r²SCAN predicts that a film of Mo3Au on amorphous SiO2 (remark: a learned potential made the glass) has an EWF of 4.234 eV, a work function of the separated electrode of 4.382 eV and a rigid work of separation of 0.632 J/m^2.
r²SCAN predicts that a film of Lu3Ti on amorphous ZrO2 (remark: a learned potential made the glass; this method failed a lab check: effective work function on HfO₂) has an EWF of 3.593 eV.
r²SCAN predicts that Nb3Si on amorphous Al2O3 (remark: a learned potential made the glass; this method failed a lab check: effective work function on HfO₂) has an EWF of 3.973 eV.
r²SCAN gives a film of crystalline Hf3TiC4 on amorphous HfO2, with 2 O/nm² at the interface (remark: a learned potential made the glass; this method failed its lab check) an EWF of 3.521 eV.
r²SCAN gives largely disordered Ca3Mo on amorphous Al2O3 (remark: a learned potential made the glass; this method failed its lab check) an EWF of 2.895 eV.
r²SCAN gives a film of largely disordered BaPt on amorphous ZrO2, with 2 O/nm² at the interface (remark: a learned potential made the glass; this method failed its lab check) an EWF of 3.553 eV.
r²SCAN predicts that a film of BeSi3 on amorphous Al2O3 (remark: a learned potential made the glass; this method failed a lab check: effective work function on HfO₂) has an EWF of 3.768 eV.
r²SCAN predicts that CoSn on amorphous HfSiO4 (remark: a learned potential made the glass; this method failed a lab check: effective work function on HfO₂) has an EWF of 4.555 eV.
r²SCAN predicts that a film of crystalline Nb3HfN4 on amorphous HfO2, with 2 O/nm² at the interface (remark: a learned potential made the glass; this method failed its lab check) has an EWF of 4.284 eV.
r²SCAN gives Ru3Pd on amorphous HfO2 (remark: a learned potential made the glass; this method failed a lab check: effective work function on HfO₂) an EWF of 4.396 eV.
r²SCAN predicts that a film of crystalline HfWC2 on amorphous ZrO2, with 7 O/nm² at the interface (remark: a learned potential made the glass; this method failed its lab check) has an EWF of 3.821 eV.
r²SCAN predicts that NbW on amorphous ZrO2 (remark: a learned potential made the glass; this method failed a lab check: effective work function on HfO₂) has an EWF of 4.028 eV.
r²SCAN predicts that a film of CuSr on amorphous SiO2 (remark: a learned potential made the glass) has an EWF of 2.807 eV and a work function of the separated electrode of 2.531 eV.
r²SCAN gives a film of crystalline IrTc on amorphous Al2O3 (remark: a learned potential made the glass; this method failed its lab check) an EWF of 5.158 eV.
r²SCAN gives Bi3Lu on amorphous HfO2 (remark: a learned potential made the glass; this method failed a lab check: effective work function on HfO₂) an EWF of 3.636 eV.
r²SCAN predicts that a film of CdRu on amorphous ZrO2 (remark: a learned potential made the glass; this method failed a lab check: effective work function on HfO₂) has an EWF of 3.881 eV.
r²SCAN predicts that a film of Au3Al on amorphous ZrO2 (remark: a learned potential made the glass; this method failed a lab check: effective work function on HfO₂) has an EWF of 4.181 eV.
r²SCAN gives Tl3Ba on amorphous Al2O3 (remark: a learned potential made the glass; this method failed a lab check: effective work function on HfO₂) an EWF of 3.442 eV.
r²SCAN gives a film of crystalline Hf on amorphous Al2O3, with 4.5 O/nm² at the interface (remark: a learned potential made the glass; this method failed its lab check) an EWF of 3.532 eV.
r²SCAN gives a film of NiZr on amorphous ZrO2 (remark: a learned potential made the glass; this method failed a lab check: effective work function on HfO₂) an EWF of 3.697 eV.
r²SCAN predicts that a film of crystalline Hf3MoC4 on amorphous ZrO2, with 7 O/nm² at the interface (remark: a learned potential made the glass; this method failed its lab check) has an EWF of 3.744 eV.
r²SCAN gives a film of Sn3Ru on amorphous SiO2 (remark: a learned potential made the glass) an EWF of 4.448 eV, a work function of the separated electrode of 4.345 eV and a rigid work of separation of 0.081 J/m^2.
r²SCAN gives crystalline ZrAlC2 on amorphous HfO2 with 7 O/nm² between them (remark: a learned potential made the glass; this method failed its lab check) an EWF of 4.480 eV.
r²SCAN gives a film of CdSb on amorphous SiO2 (remark: a learned potential made the glass) an EWF of 4.228 eV, a work function of the separated electrode of 4.281 eV and a rigid work of separation of 0.077 J/m^2.